Computed values

## Pb2BrCl3 [P3m1]
r2SCAN with spin–orbit coupling results
VB spin splitting: 81 meV
spin splitting Δ_CB: 0.00 meV

## Sr3WO5Cl2 [Cmcm, No. 63]
r2SCAN with spin–orbit coupling results
VB spin splitting: 0.00 meV
valence-band spin-splitting constant: 0.00 eV Å
spin splitting Δ_CB: 0.00 meV
spin-splitting strength α in the conduction band: 0.00 eV Å

## C21H15FO2S [P21]
r2SCAN with spin–orbit coupling results
VB spin splitting: 0.00 meV
spin splitting Δ_CB: 0.00 meV

## CaScAlSiO6 [C2, No. 5]
r2SCAN with spin–orbit coupling results
VB spin splitting: 0.00 meV
spin splitting Δ_CB: 0.00 meV

## Ra3MgTaNbO9 [P3m1]
r2SCAN with spin–orbit coupling results
VB spin splitting: 0.00 meV
CB split-off energy: 0.13 eV
spin splitting Δ_CB: 1 meV

## YNb3Se6 [P6_3/mcm, No. 193]
r2SCAN with spin–orbit coupling results
VB spin splitting: 0.00 meV
valence-band spin-splitting constant: 0.00 eV Å
spin splitting Δ_CB: 0.00 meV
spin-splitting strength α in the conduction band: 0.00 eV Å

## AgNpTiO6 [P-31c, No. 163]
r2SCAN with spin–orbit coupling results
VB spin splitting: 0.00 meV
valence-band spin-splitting constant: 0.00 eV Å
spin splitting Δ_CB: 0.00 meV
spin-splitting strength α in the conduction band: 0.00 eV Å

## RbKC2 [Pnma, No. 62]
r2SCAN with spin–orbit coupling results
VB spin splitting: 0.00 meV
valence-band spin-splitting constant: 0.00 eV Å
spin splitting Δ_CB: 0.00 meV
spin-splitting strength α in the conduction band: 0.00 eV Å